Calculated properties

With MACE-MPA-0 (machine-learned potential), we obtain for Ba2Sr2InGa3Al4 (I4mm) (+3% shear strain between [110] and [001]) a lowest optical phonon at the zone centre (negative if imaginary) of 57.15 cm⁻¹.
With PET-OMat-S (machine-learned potential), we obtain for In4N2S2Se (C2/m) a lowest optical phonon at the zone centre (negative if imaginary) of 36.46 cm⁻¹.
Calculations on HfFeIrIn (F-43m) with PBEsol yield a formation energy of -0.40 eV per atom.
With MS1, we obtain for TaNb2Si2 (P4/mbm) a density of states within about 0.4 eV of the Fermi level of 0.515 states/eV per atom.